Computed values

Within HSE06, the Al_Hf–V_O center in monoclinic HfO2 (P21/c) (charge +2, spin 1/2, on the O site with 3 Hf at a mean 2.08 Å, about C1 symmetry, nucleus: Al with 5 O at 1.85 to 1.91 Å, part of the defect, 1.86 Å from the atom with the most spin) is found to have a ²⁷Al C_Q of 5.60 MHz, a η_EFG of 0.29, a net spin within the atom's Voronoi cell of -0.010 electrons, an atomic s spin population ρ_s (PAW sphere) of -0.003 electrons, a PAW-sphere p spin population of the atom of -0.006 electrons and a d-orbital spin population in the atom's PAW sphere of -0.001 electrons.
dissociation of adsorbed CH2N into CH2* and N* on Al-terminated θ-CuAl2(001) was studied in optB88-vdW//rev-vdW-DF2 (remark: not checked against measurements), where its reaction energy relative to isolated adsorbed species, without coadsorbate interactions equals -1.01 eV.
An O atom (bonded to 3 In and 1 Zn; 3.31 Å from the defect) at an O vacancy holding one H (charge +1; as H on metal; the missing O was bonded to 1 In and 2 Ga; nearest metals Ga at 1.9 Å, Ga at 2.1 Å, In at 2.3 Å, Zn at 2.8 Å and Zn at 3.1 Å) in amorphous InGaZnO4 was studied in HSE06 on r2SCAN geometries (remark: such values missed their lab check; a learned potential made the glass; includes a lasting rearrangement of the glass), where its C_Q (e²qQ/h) of ¹⁷O equals -2.41 MHz.
Within HSE06 on r2SCAN geometries, an O atom (bonded to 1 In, 1 Ga and 1 Zn; 3.06 Å from the defect) at interstitial H (charge +1; as a hydroxyl; nearest metals Zn at 2.4 Å, Ga at 2.5 Å, In at 2.6 Å, In at 2.9 Å and Ga at 3.0 Å) in amorphous mixed oxide of indium, gallium and zinc in the atomic proportions 3:2:1 (remark: such values missed their lab check; a learned potential made the glass) is found to have a C_Q (e²qQ/h) of ¹⁷O of 5.46 MHz.
gaseous MoO2(NH2)2⁺ (doublet, cation of: diamidodioxomolybdenum) was studied in ωB97X-D3(BJ), where its charge on the Mo atom from Hirshfeld population analysis (HPA) equals 1.04 e, its Hirshfeld charge on each O atom equals -0.27 e, its min. Hirshfeld charge, single NH2 ligand equals 0.10 e, its highest net Hirshfeld charge of any amide (NH2) ligand equals 0.40 e, its Hirshfeld ρ_s(Mo) equals -0.06 and its Hirshfeld ρ_s per O atom equals 0.01.
An O atom (bonded to 3 Ga at 1.86 to 1.92 Å) (the highest in coupling of 3 such) in amorphous gallium-zinc oxide (5:1 Ga:Zn) (melt-quench model no. 2, without defects) was studied in r2SCAN (remark: such values missed their lab check; a learned potential made the glass), where its C_Q (e²qQ/h) of ¹⁷O equals 6.16 MHz and its quadrupolar asymmetry equals 0.44.
Within scalar-relativistic r2SCAN, the Ge + Au system (two neutral atoms in free space) (lowest electronic state found, positive when Au carries the partial positive charge) is found to have a dipole moment at a separation of 0.8 Å of -1.88 D, a dipole moment at a separation of 0.9 Å of -0.88 D, a dipole moment at a separation of 1 Å of -1.70 D, a dipole moment at a separation of 1.1 Å of -1.11 D, a dipole moment at a separation of 1.2 Å of -1.12 D and a dipole moment at a separation of 1.3 Å of -0.62 D.
a free-standing (10-10) film of 3 cation layers cut from wurtzite (P63mc) ZnO (bare) was studied in HSE06 on r2SCAN+rVV10 geometries (remark: not checked against measurements; the k-mesh can miss a band edge), where its mean IE of the two faces equals 6.71 eV, its mean electron affinity of the two faces equals 4.11 eV and its theoretical band-gap energy (counting any surface states) equals 2.61 eV.
The reaction O-H* + AlMe3 → O-AlMe2* + CH4 (AlMe3 = trimethylaluminium) on amorphous Al2O3 with 7.2 OH/nm² (lateral cell area: 1.11 nm²) was studied in r2SCAN+rVV10 (remark: this method missed its lab check on barriers; a lower path may exist; includes a surface proton's move; one patch of a glass that a learned potential made; the slab has a lower form), where its energy barrier with respect to the adsorbed state equals 0.37 eV.
Within HSE06 (partly with r2SCAN force constants) + T-matrix and Boltzmann transport, the point defect Hf_Si in zinc-blende Ge0.5Si0.5 (F-43m) (ordered cell, neutral defect) (remark: the same calculation in r2SCAN missed its lab check; rough, as it's largely extrapolated to long waves; from a small supercell, whose images affect the defect strongly; the real, disordered material conducts heat much less well) is found to have a κ_ph (T = 300 K, n_def = 1 × 10²¹ cm⁻³) of 10.6 W m-1 K-1.
Within PBE0-D3(BJ), the gas-phase reaction AlH2(NHtBu) → AlH + tBuNH2 is found to have an absolute value of the TS imaginary frequency of 1417 cm^-1, an Al···H separation in the TS structure for the bond undergoing scission of 1.706 angstrom, an Al···N separation in the TS structure for the bond undergoing scission of 1.898 angstrom and a forming N-H bond length in the transition state of 1.473 angstrom.
A surface Si atom (bonded to 4 O; 2.2 Å below the adsorbate-free surface's top heavy atom) beside reacted acetylacetone (enol) (turned into C6H11O2 (with CH3 from the slab, on Si)) on amorphous SiO2 with a surface Si-CH3 density of 4.1 nm⁻² (areal coverage of 0.69 per square nanometer) was studied in HSE06 ΔSCF on r2SCAN+rVV10 geometries (remark: its lab check passed, but had no case like this; one small patch, and a learned potential made the glass; other products may be lower), where its Si 2p3/2 binding energy (referenced to the vacuum level of the adsorbate-free surface, calibrated to one measured line) equals 107.95 eV and its Si 2p3/2 chemical shift referenced to the substrate's own Si 2p3/2 line equals -0.15 eV.
gaseous MoCp2F2 (name: bis(cyclopentadienyl)difluoromolybdenum) was studied in ωB97M-V//ωB97X-D3(BJ), where its S–T gap E_triplet − E_singlet (without ZPVE) equals 0.49 eV.
A Ga atom (with a share of the trapped electrons; neighbours O at 1.88, 1.88 and 1.92 Å; nearest metal In at 2.68 Å; 1.49 Å from the defect) at an O vacancy (charge 0; the missing O was bonded to 2 In and 2 Ga; nearest metals Ga at 1.5 Å, In at 1.9 Å, In at 2.3 Å, Ga at 2.5 Å and Ga at 3.4 Å) in amorphous indium-gallium oxide (1:2 In:Ga) was studied in HSE06 ΔSCF on r2SCAN geometries (remark: not checked against measurements; a learned potential made the glass), where its E_B(Ga 2p) − ⟨E_B(Ga 2p, defect-free film)⟩ equals -0.79 eV.
Within ωB97M-V//ωB97X-D3(BJ), gaseous RhMe3 (name: trimethylrhodium) is found to have a multiplicity of the electronic ground state of 1.
The reaction Ru(EtCp)2 → C14H17Ru* + H* (by C-H scission; Ru(EtCp)2 = bis(ethylcyclopentadienyl)ruthenium) at a full inhibitor layer of C6H6 (bound by C6H6 → C6H6*; 2.5 per nm²), less one molecule per cell, on clean Ru(0001) (lateral cell area: 1.57 nm²) was studied in r2SCAN+rVV10 (remark: the inhibitors move aside, over an unknown barrier), where its length of the reacting C–H bond in the transition-state structure equals 1.35 angstrom, its length of the reacting H–Ru bond in the transition-state structure equals 1.76 angstrom and its length of the reacting C–Ru bond in the transition-state structure equals 2.19 angstrom.
Within r2SCAN+rVV10, H_S defect in a free-standing 1T-ZrS2 monolayer (remark: a shallow level, mostly set by the cell's size; depends on the cell's size; such values missed their lab check) is found to have a charge-state transition level (+1/0) referenced to the VBM of 1.33 eV, a charge-state transition level (+1/0) under the CBM of 0.20 eV and a vacuum-referenced (+1/0) charge transition level of -5.46 eV.
An O atom (bonded to 3 Ga; 3.55 Å from the defect) at an O vacancy holding two H (charge +2; as one H on metal and a hydroxyl; the missing O was bonded to 3 Ga; nearest metals Ga at 1.8 Å, Ga at 1.9 Å, Ga at 2.4 Å, Ga at 3.1 Å and Ga at 3.5 Å) in Ga2O3 in the amorphous state was studied in r2SCAN (remark: such values missed their lab check; a learned potential made the glass; the sign means little, as η is near 1), where its C_Q (e²qQ/h) of ¹⁷O equals 3.02 MHz and its quadrupolar asymmetry equals 0.93.
Cu (fcc) sigma-9 (221)[1-10] symmetric tilt boundary containing Cl (substitutional at a Cu site 1.0 Å from the GB plane, one solute per 0.77 nm²) was studied in r2SCAN (remark: this method missed its lab check), where its energy change on moving the solute from a substitutional site in bulk Cu to the segregation site equals -0.61 eV.
Within r2SCAN ΔSCF, a Zn atom (neighbours O at 1.91, 2.05, 2.05 and 2.07 Å; nearest metal Ga at 2.68 Å; 2.16 Å from the defect) at an O vacancy (charge +2; the missing O was bonded to 4 Zn; nearest metals Zn at 2.0 Å, Zn at 2.1 Å, Zn at 2.2 Å, Zn at 2.8 Å and Zn at 3.3 Å) in amorphous In-Ga-Zn oxide (In:Ga:Zn = 1:1:4) (remark: not checked against measurements; a learned potential made the glass; without the cell's charged background, about 0.2 eV higher per unit of positive charge) is found to have an E_B(Zn 2p) − ⟨E_B(Zn 2p, defect-free film)⟩ of 0.44 eV.
The etch step *PtCl + *Cl → PtCl2(g) (the Pt is an adatom, and takes Cl from the terrace) on Pt(111) with 3.7 Cl/nm² on the terrace (lateral cell area of 1.07 nm²) was studied in r2SCAN+rVV10 (remark: its electronic state is in doubt; the saddle may be that of another motion), where its QTAIM charge of the reacting Cl atom in the transition state equals -0.37 e.
IrLuGe (Pnma) (relaxed using the r2SCAN functional, b the shortest axis and c the longest) was studied in PBEsol + Boltzmann transport with a constant relaxation time (remark: the same calculation in r2SCAN missed its lab check on Hall coefficients for a constant mean free path; the mean Hall coefficient's sign depends on the scattering that is assumed), where its ordinary R_H at 295 K (H ∥ a, low-field limit, negative if electron-like) equals 7.66 ×10⁻¹⁰ m³/C, its ordinary R_H (B ∥ b, B → 0, 295 K) equals 3.31 ×10⁻¹⁰ m³/C, its ordinary part of the weak-field Hall coefficient at 295 K for H//c (R_H < 0 if electron-like) equals -4.03 ×10⁻¹⁰ m³/C and its direction-averaged initial slope dρ_H/dB of the ordinary Hall resistivity at 295 K (negative if electron-like) equals 2.31 ×10⁻¹⁰ m³/C.
Within r2SCAN+rVV10, the reaction 1/2 H2(g) → H(surface) on H-covered Al(100) at a coverage of 18.9 H atoms/nm², starting from the clean surface (lateral cell area of 1.27 nm²) (remark: this method missed its lab check) is found to have an average reaction energy from zero to this coverage of -0.04 eV and a mean differential reaction energy over the coverage step from 12.6 per nm² to this coverage of -0.02 eV.
the gas-phase dissociative electron attachment e⁻ + CF2CFCF2 → C2F3⁻ + CF2 (parent molecule: pentafluoroallyl radical) was studied in B2GP-PLYP-D3(BJ)//ωB97X-D3(BJ) (remark: not checked against measurements), where its 0 K thermochemical limit for the reaction equals 0.97 eV.
Zn at the Σ5 (001) twist grain boundary in fcc Rh (substituting on the most compressed Rh site, one solute atom per 0.72 nm²) was studied in r2SCAN (remark: this method missed its lab check), where its energy change on moving the solute from a substitutional site in bulk Rh to the segregation site equals -0.08 eV.
Within rev-vdW-DF2, the reaction CH3CH2CH2C* → CH3CH2CHC* + H* on Si-terminated C49-TiSi2(021) (axes a < c < b) (remark: this method missed its lab check) is found to have a barrier height from the adsorbed reactant to the transition state of 0.98 eV.
The band of the symmetric N-H stretch of weakly hydrogen-bonded NH2 bonded to Si (4 modes per cell) at the reacting site before the step N-H* + Hf(MeCp)2Me(OMe) → N-Hf(MeCp)2(OMe)* + CH4 on β-Si3N4(0001) surface terminated with 6.0 NH2 and 6.0 NH per nm² (lateral cell size 1.5 nm²) was studied in PBEsol (remark: not checked against measurements; rough, from few k-points), where its per-cell infrared absorption intensity summed over x and y in the surface plane equals 1000 km/mol.
the gas-phase reaction Al(EtCp)Cl2 → Al(cyclo[C(CH2)CHCHCHCH])Cl2 + CH3 was studied in optB88-vdW//PBE0-D3(BJ) (remark: not checked against measurements), where its 298 K enthalpy of reaction equals 297.9 kJ mol⁻¹.
Within r2SCAN + T-matrix and Boltzmann transport, the point defect Al_Ga in wurtzite GaN (P63mc) (1 × 10²⁰ neutral defects per cubic centimeter) (remark: this method missed its lab check) is found to have a mean phonon-defect scattering rate τ⁻¹ at a frequency of 1 THz of 0.018 ns⁻¹, a mean phonon-defect scattering rate τ⁻¹ at a frequency of 1.5 THz of 0.091 ns⁻¹, a mean phonon-defect scattering rate τ⁻¹ at a frequency of 2 THz of 0.29 ns⁻¹, a mean phonon-defect scattering rate τ⁻¹ at a frequency of 3 THz of 1.5 ns⁻¹, a mean phonon-defect scattering rate τ⁻¹ at a frequency of 4 THz of 5.5 ns⁻¹ and a mean phonon-defect scattering rate τ⁻¹ at a frequency of 6 THz of 41 ns⁻¹.
The reaction Si3H8(g) → SiH(SiH3)2* + H* (dissociative adsorption) at two neighbouring rebonded atoms at a step's foot (bare Si and bare Si) on otherwise H-terminated Si(001)-(2×1) with rebonded SB steps (4.73 nm² slab cell) was studied in r2SCAN+rVV10, where its zero-point correction to E_ads before reaction equals 0.00 eV and its zero-point energy correction to the reaction energy from the separated reactants to the product equals 0.04 eV.
Within HSE06 (partly with r2SCAN force constants) + T-matrix and Boltzmann transport, the point defect Ge_C in 3C-SiC (F-43m) (300 K, defect conc. 1E20/cm3, q = +2, 2 unpaired e⁻, relaxation-time approx., excl. free-carrier scattering) (remark: the same calculation in r2SCAN missed its lab check on dopants that give free carriers; the defect's scattering is probably a little low; leaves out scattering by the defect's spin or reorientation; may not be converged in the phonon mesh; rough, as its electronic state depends on the k-points) is found to have a frequency up to which the spectral thermal conductivity integrates to 50% of κ_lat of 1.9 THz and a MFP below which phonons contribute 50% of the lattice thermal conductivity of 3100 nm.
As measured, SnO2 (rutile, P42/mnm) has a band gap of 3.5 eV. Within HSE06 on r2SCAN+rVV10 geometries, anatase-type SnO2 (I41/amd) is found to have a theoretical band-gap energy of 3.45 eV.